According to optB88-vdW, Bi substituting for Si in Sc5Si3 (space group P63/mcm) (1/12 substitution) has an electronic DOS in a window of about ±0.4 eV centered on the Fermi energy of 0.723 states/eV per atom.
According to DFT (r2SCAN), a neutral Al-on-Ag antisite defect (next to 5 Ag, 5 Al and 2 Y) in YAg7Al5 (space group C2) (26 atoms per supercell) has an electronic DOS in a window of about ±0.4 eV centered on the Fermi energy of 0.263 states/eV per atom.
According to hybrid DFT (HSE06), Ba4Ga2O (space group P21/m) has an electronic DOS in a window of about ±0.4 eV centered on the Fermi energy of 0.616 states/eV per atom.
At the AM05 level, Cu3Au-type HfIr3 shows an electronic DOS in a window of about ±0.4 eV centered on the Fermi energy of 0.754 states/eV per atom.
According to r²SCAN+rVV10, a neutral Si vacancy (site 3 of 3) in ScNiSi3 (space group Cmmm) (50 atoms per supercell) has an electronic DOS in a window of about ±0.4 eV centered on the Fermi energy of 0.283 states/eV per atom.
According to r²SCAN+SOC, a neutral Ta vacancy (site 2 of 3) in ZrTa5Mo6 (space group C2/m) (24-atom cell) has an electronic DOS in a window of about ±0.4 eV centered on the Fermi energy of 0.925 states/eV per atom.
At the DFT (PBEsol) level, Ca4Ga2Al (space group R-3m) shows an electronic DOS in a window of about ±0.4 eV centered on the Fermi energy of 0.621 states/eV per atom.
At the DFT (PBEsol) level, CaRh2O6 (space group P-31m) shows an electronic DOS in a window of about ±0.4 eV centered on the Fermi energy of 0.771 states/eV per atom, a spin polarization ratio near the Fermi energy of 5.34 % and a largest local magnetic moment (spin contribution) of 0.445 μ_B.
At the vdW-DF-cx level, Si substituting for In (14-fold site) in Ca4MgIn3 (space group R-3m) (1/12 substitution) shows an electronic DOS in a window of about ±0.4 eV centered on the Fermi energy of 0.475 states/eV per atom.
According to optB88-vdW, Sc substituting for Zr in Zr2AuGe2 (space group P4/mbm) (1 in 12) has an electronic DOS in a window of about ±0.4 eV centered on the Fermi energy of 0.410 states/eV per atom.
According to DFT (PBEsol), a neutral interstitial C atom in Zr2MnPt9 (space group P4/mmm) (24 atoms per supercell) has an electronic DOS in a window of about ±0.4 eV centered on the Fermi energy of 0.368 states/eV per atom, a spin polarization ratio near the Fermi energy of 10.70 %, a net spin magnetic moment per cell of 8.419 μ_B and a largest local magnetic moment (spin contribution) of 4.079 μ_B.
According to DFT (PBEsol), C substituting for N (site 2 of 2) in Hf4ZnN3 (space group P63/mmc) (1 in 18) has an electronic DOS in a window of about ±0.4 eV centered on the Fermi energy of 0.360 states/eV per atom.
According to DFT (r2SCAN), Pb substituting for Mg in MgWPt2 (space group P4/mmm) (1/8 substitution) has an electronic DOS in a window of about ±0.4 eV centered on the Fermi energy of 0.495 states/eV per atom.
According to DFT (r2SCAN), Al substituting for Ni in Ni3C (space group R-3c) (4.17% Al) has an electronic DOS in a window of about ±0.4 eV centered on the Fermi energy of 0.527 states/eV per atom.
According to MS0, Mn substituting for Ni in BiNiF6 (space group R-3) (1/4 substitution) has an electronic DOS in a window of about ±0.4 eV centered on the Fermi energy of 0.171 states/eV per atom, a spin polarization ratio near the Fermi energy of 80.89 % and a largest local magnetic moment (spin contribution) of 2.701 μ_B.
According to OFR2, HfTa2Nb2C5 (space group R-3m) has an electronic DOS in a window of about ±0.4 eV centered on the Fermi energy of 0.295 states/eV per atom.